Q: What does r2SCAN meta-GGA give for the (100) surface of Fe2Al (I4/mmm) (4.3 Å film)?
A: The surface energy is 2.3 J/m².

Task: estimate the HSE06 hybrid DFT result for the CaCo₄In₆(001) surface (No. 121) (d_slab = 14.3 Å).
Answer: work function 4.3 eV

Q: What does PET-OMat-S (machine-learned potential) give for Li on the Mg site in BaMg₂Ge₂ (No. 139) (1 of 10 replaced)?
A: The substitution energy is -0.2 eV.

Q: What does PET-OMat-S (machine-learned potential) give for Yb2PdPt5 (I4/mmm)?
A: The formation energy is -1.1 eV per atom.

Task: estimate the optB86b-vdW result for the BeCdO₂(110) surface (No. 122) (d_slab = 8.2 Å) (remark: doubtful: it includes the strain energy of another functional's geometry).
Answer: surface energy 1.2 J/m²

Q: What does WC give for a neutral Sb-site vacancy in CaSb (No. 194) (Sb-rich environment, 32 atoms per supercell) (remark: doubtful)?
A: The formation energy is 0.9 eV.

Q: What does HSE06 hybrid DFT give for a neutral Sr-site vacancy in SrZn₂GeSi (No. 107) (25-atom supercell, referenced to the pure elements) (remark: doubtful: it includes the strain energy of another functional's geometry)?
A: The formation energy is 2.6 eV.

Task: estimate the HSEsol result for the Fe₃As(111) surface (No. 221) (d_slab = 6.2 Å) (remark: doubtful: it includes the strain energy of another functional's geometry).
Answer: surface energy 1.5 J/m²

Task: estimate the rVV10 result for Cu2ZnSnO4 (Pmm2).
Answer: largest spin moment on one atom 0.507 μB

Task: estimate the HISS result for the ordered Sn₀.₅Ge₀.₂₅Si₀.₂₅(100) surface (No. 40) (film thickness: 8.5 Å, termination: H) (remark: doubtful: this k-mesh is coarse for a metal).
Answer: electron affinity 3.3 eV

Task: estimate the PBEsol+SOC result for C on the O site (site 1 of 4) in Ba₂ZnO₃ (No. 15) (1 of 12 replaced).
Answer: net spin moment of the cell 2.005 μB, largest spin moment on one atom 0.709 μB and largest orbital moment on one atom, in size 0.006 μB

Q: What does r2SCAN meta-GGA give for SnHg₃S₄ (No. 121)?
A: The mean electron effective mass is 0.31 electron masses.

Q: What does r2SCAN meta-GGA give for the (110) surface of SrRhZn (Pnma) (7.7 Å film)?
A: The mean distance to the nearest neighbour is 2.647 Å, the distance between the film's outermost nuclei is 6.946 Å and the shortest distance between two atoms is 2.421 Å.

Q: What does GGA-PBEsol give for the Ti₂CuAl₃(10-10) surface (No. 194) (d_slab = 8.9 Å)?
A: The work function is 4.2 eV.

Q: What does MS-PBEl give for a neutral Y-site vacancy in LaYSeS (No. 160) (cell size N_atoms = 28)?
A: The density of states within about 0.4 eV of the Fermi level is 0.413 states/eV per atom.

Q: What does HISS give for the Ag₂CrGaF₈(010) surface (No. 65) (d_slab = 7.6 Å)?
A: The net magnetic moment is 0.2 μB per atom.

Task: estimate the MACE-MPA-0 (machine-learned potential) result for CuAl₅ (No. 47).
Answer: formation energy 0.0 eV per atom

Task: estimate the r2SCAN meta-GGA result for the manganese monogermanide(10-10) surface (No. 191) (d_slab = 15.9 Å).
Answer: net magnetic moment 1.3 μB per atom

Q: What does r2SCAN meta-GGA give for the YZnSn₂(100) surface (No. 129) (d_slab = 4.3 Å)?
A: The mean distance to the nearest neighbour is 2.769 Å, the distance between the film's outermost nuclei is 3.140 Å and the shortest distance between two atoms is 2.610 Å.

Task: estimate the r2SCAN+D3(BJ) result for a freestanding sheet of BiSbTe₃ (No. 160) (2-layer-thick film).
Answer: cleavage energy 0.3 J/m²

Task: estimate the r2SCAN meta-GGA result for a freestanding sheet of CdPSe₂S.
Answer: calculated widest gap near the Fermi level 2.021 eV and calculated gap between filled and empty levels 2.021 eV

Task: estimate the r2SCAN meta-GGA result for ordered BaCu₂Te₀.₂₅Se₁.₇₅ (No. 6) (remark: doubtful: it includes the strain energy of another functional's geometry).
Answer: energy of mixing from BaCu2Te2 and BaCu2Se2 in the Pnma structure 13.92 meV/atom

Task: estimate the PBEsol+D3 result for the BaMgSi(010) surface (No. 62) (d_slab = 4.8 Å).
Answer: electron affinity 0.9 eV

Q: What does r2SCAN+D3(BJ) give for CaY₂As₂ (No. 127)?
A: The volume is 24 Å³ per atom.

Q: What does GGA-PBEsol give for F substituting for O in CaLa2CrO6 (R-3) (1 in 18)?
A: The density of states within about 0.4 eV of the Fermi level is 0.335 states/eV per atom, the spin polarisation near the Fermi level is 100 %, the net spin moment of the cell is 7 μB and the largest spin moment on one atom is 2.003 μB.

Task: estimate the PET-OMAD-S (machine-learned potential) result for a neutral As-site vacancy (next to 6 Rh and 3 Ti) in TiRhAs (No. 157) (27-atom supercell, referenced to the pure elements).
Answer: formation energy 1.6 eV

Task: estimate the SevenNet-l3i5 (machine-learned potential) result for the (100) surface of La2GeS5 (Pbam) (11.6 Å film).
Answer: surface energy 0.5 J/m²

Q: What does mBEEF give for a neutral Ir-site vacancy (next to 12 Ir) in Ir₇Rh (No. 225) (cell size N_atoms = 32)?
A: The density of states within about 0.4 eV of the Fermi level is 0.980 states/eV per atom.

Q: What does r2SCAN meta-GGA give for the Zr₂RuZn(110) surface (No. 123) (d_slab = 4.6 Å)?
A: The surface energy is 1.8 J/m².

Task: estimate the GGA-PBEsol result for the YAgCu(110) surface (No. 107) (d_slab = 5.0 Å).
Answer: surface energy 1.0 J/m²

Task: estimate the rVV10 result for Sc on the Cu site in copper metasilicate (No. 51) (25% Sc substitution) (remark: not the ground state; doubtful: the moment doesn't fit the electron count, so bands are partly filled on this k-mesh).
Answer: net spin moment of the cell 1.133 μB and largest spin moment on one atom 0.601 μB

Q: What does GGA-PBEsol give for the LaPtAl(001) surface (No. 62) (d_slab = 7.8 Å)?
A: The surface energy is 1.4 J/m².